First-principles data

compound & space group & functional & ρλ figure of merit along the worst transport axis [×10⁻¹⁶ Ω m²] \\
\hline
Sr2AgAu3As4 & P-4m2, #115 & r2SCAN & 44.7 \\